DFT results

ωB97M-V//ωB97X-D3(BJ) predicts that the gas-phase dissociative electron attachment e⁻ + SiF3(iPr-amd) → SiF3 + iPr-amd⁻ (iPr-amd: N,N'-diisopropylacetamidinato) (remark: not checked against measurements) has a thermodynamic energy threshold E<sub>thr</sub> at 0 K of 2.97 eV.